Calculated properties

| Formula | Case | Theory | Remark | Result |
|---|---|---|---|---|
| a-In–Ga–Zn–O with cation ratio In:Ga:Zn = 1:4:1 | Zn atom (bonded to 4 O; 2.55 Å from the defect) at interstitial H (charge -1; as a hydroxyl; nearest metals Zn at 2.4 Å, Ga at 2.5 Å, Zn at 2.6 Å, Ga at 2.6 Å and In at 3.1 Å) | HSE06 on r2SCAN geometries | such values missed their lab check; a learned potential made the glass; metals trap two of the electrons, and in HSE06 such forms are almost never as stable as charge +1; includes a lasting rearrangement of the glass | C_Q (e²qQ/h) of ⁶⁷Zn -26.1 MHz |
| a-In–Ga–Zn–O with cation ratio In:Ga:Zn = 1:3:6 | Zn atom (bonded to 3 O; to 4 O without the defect; 1.72 Å from the defect) at an O vacancy with one H 2.9 Å away (charge -1; as H on metal; the missing O was bonded to 1 Ga and 3 Zn; the metals nearest to the vacant site are Zn at 1.7 Å, Ga at 1.7 Å, Zn at 1.7 Å, Zn at 2.6 Å and Zn at 2.9 Å) | r2SCAN meta-GGA | such values missed their lab check; a learned potential made the glass; metals trap two of the electrons, and in HSE06 such forms are almost never as stable as charge +1 | C_Q (e²qQ/h) of ⁶⁷Zn 13.6 MHz; quadrupole asymmetry parameter η 0.84 |
| amorphous indium zinc oxide with an atomic In:Zn ratio of 1:3 | Zn atom (bonded to 4 O; to 5 O without the defect; 3.85 Å from the defect) at an O vacancy (charge +2; the missing O was bonded to 4 Zn; nearest metals Zn at 1.5 Å, Zn at 1.9 Å, Zn at 2.8 Å, Zn at 2.9 Å and Zn at 3.0 Å) | HSE06 on r2SCAN geometries | such values missed their lab check; a learned potential made the glass; includes a lasting rearrangement of the glass | C_Q (e²qQ/h) of ⁶⁷Zn -23.3 MHz |
| amorphous Ga-Zn oxide (Ga:Zn = 1:1) | Zn atom (bonded to 4 O; 2.46 Å from the defect) at interstitial H (charge +1; as a hydroxyl; nearest metals Zn at 2.5 Å, Ga at 2.5 Å, Ga at 2.5 Å, Ga at 2.6 Å and Zn at 2.8 Å) | LAK on r2SCAN geometries | such values missed their lab check; a learned potential made the glass; includes a lasting rearrangement of the glass | C_Q (e²qQ/h) of ⁶⁷Zn 20.3 MHz |
| amorphous indium zinc oxide with an atomic In:Zn ratio of 1:1 | Zn atom (bonded to 4 O; 2.60 Å from the defect) at an O vacancy with one H 4.2 Å away (charge +1; as H on metal; the missing O was bonded to 3 In and 1 Zn; the metals nearest to the vacant site are In at 2.0 Å, In at 2.3 Å, In at 2.5 Å, Zn at 2.6 Å and Zn at 2.6 Å) | HSE06 on r2SCAN geometries | such values missed their lab check; a learned potential made the glass; the sign means little, as η is near 1 | C_Q (e²qQ/h) of ⁶⁷Zn -18.9 MHz |
| amorphous indium zinc oxide with an atomic In:Zn ratio of 1:5 | Zn atom (bonded to 4 O; 3.68 Å from the defect) at an O vacancy holding one H (charge -1; as H on metal; the missing O was bonded to 2 In and 2 Zn; nearest metals Zn at 1.8 Å, Zn at 2.0 Å, In at 2.3 Å, In at 2.7 Å and Zn at 3.4 Å) | LAK on r2SCAN geometries | such values missed their lab check; a learned potential made the glass; it may ionize in a larger cell; metals trap two of the electrons, and in HSE06 such forms are almost never as stable as charge +1 | C_Q (e²qQ/h) of ⁶⁷Zn 21.5 MHz |
| a-In–Ga–Zn–O with cation ratio In:Ga:Zn = 2:1:1 | Zn atom (bonded to 4 O; 3.01 Å from the defect) at interstitial H (charge -1; as H on metal; nearest metals In at 1.8 Å, In at 1.9 Å, Zn at 2.7 Å, Zn at 3.0 Å and In at 3.2 Å) | HSE06 on r2SCAN geometries | such values missed their lab check; a learned potential made the glass; usually not the lowest form at this charge | C_Q (e²qQ/h) of ⁶⁷Zn 23.3 MHz |
| amorphous In-Ga-Zn oxide (In:Ga:Zn = 5:1:6) | Zn atom (neighbours O at 1.91, 1.95 and 2.00 Å; H at 1.71 Å; nearest metal Ga at 2.82 Å; 1.71 Å from the defect) at an O vacancy holding one H (charge -1; as H on metal; the missing O was bonded to 2 In and 2 Zn; nearest metals Zn at 1.8 Å, In at 1.9 Å, In at 1.9 Å, Zn at 2.5 Å and Zn at 3.1 Å) | LAK on r2SCAN geometries | such values missed their lab check; a learned potential made the glass; the structure isn't a minimum in HSE06; metals trap two of the electrons, and in HSE06 such forms are almost never as stable as charge +1; the sign means little, as η is near 1 | C_Q (e²qQ/h) of ⁶⁷Zn -21.0 MHz; quadrupole asymmetry parameter η 0.87 |
| amorphous gallium zinc oxide with an atomic Ga:Zn ratio of 1:2 | Zn atom (bonded to 4 O; 3.75 Å from the defect) at an O vacancy holding one H (charge +1; as H on metal; the missing O was bonded to 1 Ga and 2 Zn; nearest metals Ga at 1.7 Å, Zn at 1.9 Å, Zn at 3.3 Å, Zn at 3.3 Å and Ga at 3.3 Å) | r2SCAN meta-GGA | such values missed their lab check; a learned potential made the glass | C_Q (e²qQ/h) of ⁶⁷Zn 30.1 MHz; quadrupole asymmetry parameter η 0.44 |
| amorphous gallium zinc oxide with an atomic Ga:Zn ratio of 2:1 | Zn atom (bonded to 4 O; to 5 O without the defect; 2.46 Å from the defect) at an O vacancy holding two H (charge 0; as two H on metals; the missing O was bonded to 2 Ga and 2 Zn; nearest metals Ga at 2.2 Å, Ga at 2.4 Å, Zn at 2.5 Å, Zn at 2.6 Å and Ga at 3.6 Å) | LAK on r2SCAN geometries | such values missed their lab check; a learned potential made the glass | C_Q (e²qQ/h) of ⁶⁷Zn -24.1 MHz |
| amorphous indium zinc oxide with an atomic In:Zn ratio of 2:1 | Zn atom (bonded to 4 O; 3.99 Å from the defect) at an O vacancy (charge 0; the missing O was bonded to 4 In; nearest metals In at 1.4 Å, In at 2.0 Å, In at 2.4 Å, In at 2.8 Å and Zn at 3.7 Å) | r2SCAN meta-GGA | such values missed their lab check; a learned potential made the glass | C_Q (e²qQ/h) of ⁶⁷Zn -21.9 MHz; quadrupole asymmetry parameter η 0.09 |
| amorphous In-Ga-Zn oxide (In:Ga:Zn = 1:2:1) | Zn atom (bonded to 4 O; 3.95 Å from the defect) at interstitial H (charge -1; as H on metal; nearest metals In at 1.7 Å, Ga at 1.8 Å, Ga at 2.5 Å, Zn at 3.1 Å and Ga at 3.4 Å) | LAK on r2SCAN geometries | such values missed their lab check; a learned potential made the glass; usually not the lowest form at this charge; includes a lasting rearrangement of the glass | C_Q (e²qQ/h) of ⁶⁷Zn -23.1 MHz |
| amorphous indium zinc oxide with an atomic In:Zn ratio of 1:2 | Zn atom (bonded to 4 O at 1.94 to 2.04 Å), defect-free, quenched sample 6 | LAK on r2SCAN geometries | such values missed their lab check; a learned potential made the glass; the sign means little, as η is near 1 | C_Q (e²qQ/h) of ⁶⁷Zn 19.4 MHz |
| a-In–Ga–Zn–O with cation ratio In:Ga:Zn = 1:1:2 | Zn atom (bonded to 4 O at 1.94 to 1.97 Å), defect-free, quenched sample 7 | LAK on r2SCAN geometries | such values missed their lab check; a learned potential made the glass; the sign means little, as η is near 1 | C_Q (e²qQ/h) of ⁶⁷Zn 16.2 MHz |
| a-In–Ga–Zn–O with cation ratio In:Ga:Zn = 3:2:1 | Zn atom (bonded to 4 O; 2.64 Å from the defect) at interstitial H (charge -1; as a hydroxyl; nearest metals Ga at 2.5 Å, In at 2.6 Å, Zn at 2.6 Å, Zn at 3.0 Å and In at 3.1 Å) | HSE06 on r2SCAN geometries | such values missed their lab check; a learned potential made the glass; it may ionize in a larger cell; metals trap two of the electrons, and in HSE06 such forms are almost never as stable as charge +1; includes a lasting rearrangement of the glass | C_Q (e²qQ/h) of ⁶⁷Zn 27.4 MHz |
| amorphous In-Ga-Zn oxide (In:Ga:Zn = 5:1:3) | Zn atom (bonded to 4 O; 3.91 Å from the defect) at an O vacancy (charge +2; the missing O was bonded to 1 In and 3 Zn; nearest metals Zn at 2.2 Å, In at 2.2 Å, Zn at 2.3 Å, Zn at 2.3 Å and In at 2.8 Å) | LAK on r2SCAN geometries | such values missed their lab check; a learned potential made the glass | C_Q (e²qQ/h) of ⁶⁷Zn -21.6 MHz |
| a-In–Ga–Zn–O with cation ratio In:Ga:Zn = 2:1:2 | Zn atom (neighbours O at 1.92, 1.96 and 1.97 Å; H at 1.87 Å; nearest metal In at 2.96 Å; 1.87 Å from the defect) at an O vacancy holding one H (charge +1; as H on metal; the missing O was bonded to 2 In and 1 Zn; nearest metals In at 2.0 Å, Zn at 2.1 Å, In at 2.1 Å, Zn at 2.9 Å and Ga at 3.6 Å) | HSE06 on r2SCAN geometries | such values missed their lab check; a learned potential made the glass | C_Q (e²qQ/h) of ⁶⁷Zn 27.2 MHz; quadrupole asymmetry parameter η 0.21 |
| amorphous gallium zinc oxide with an atomic Ga:Zn ratio of 1:5 | Zn atom (bonded to 4 O; to 5 O without the defect; 2.37 Å from the defect) at an O vacancy holding one H (charge -1; as H on metal; the missing O was bonded to 4 Zn; nearest metals Zn at 1.6 Å, Zn at 1.8 Å, Zn at 1.8 Å, Zn at 2.5 Å and Zn at 3.4 Å) | LAK on r2SCAN geometries | such values missed their lab check; a learned potential made the glass; metals trap two of the electrons, and in HSE06 such forms are almost never as stable as charge +1; the sign means little, as η is near 1 | C_Q (e²qQ/h) of ⁶⁷Zn 20.1 MHz |
| a-In–Ga–Zn–O with cation ratio In:Ga:Zn = 1:3:2 | Zn atom (bonded to 5 O; to 4 O without the defect; 2.67 Å from the defect) at interstitial H (charge +1; as a hydroxyl; nearest metals Ga at 2.3 Å, Zn at 2.4 Å, Zn at 2.4 Å, Ga at 2.7 Å and Zn at 2.7 Å) | HSE06 on r2SCAN geometries | such values missed their lab check; a learned potential made the glass | C_Q (e²qQ/h) of ⁶⁷Zn 12.5 MHz |
| amorphous In-Ga-Zn oxide (In:Ga:Zn = 2:3:1) | Zn atom (bonded to 4 O; to 5 O without the defect; 2.26 Å from the defect) at an O vacancy with one H 6.0 Å away (charge -1; as H on metal; the missing O was bonded to 1 In and 2 Ga; the metals nearest to the vacant site are In at 2.0 Å, Zn at 2.3 Å, Ga at 2.5 Å, Ga at 3.0 Å and In at 3.1 Å) | HSE06 on r2SCAN geometries | such values missed their lab check; a learned potential made the glass; it may ionize in a larger cell; metals trap two of the electrons, and in HSE06 such forms are almost never as stable as charge +1 | C_Q (e²qQ/h) of ⁶⁷Zn 17.2 MHz |
| reduced-density amorphous InGaZnO4 (ρ = 5.53 g cm⁻³) | Zn atom (bonded to 5 O; 3.84 Å from the defect) at two interstitial H from a split H2 (charge 0; as one H on metal and a hydroxyl; the metals nearest to either H are Zn at 1.6 Å, Ga at 2.4 Å, Zn at 2.5 Å, Ga at 2.6 Å and Zn at 2.7 Å) | HSE06 on r2SCAN geometries | such values missed their lab check; a learned potential made the glass | C_Q (e²qQ/h) of ⁶⁷Zn -21.5 MHz |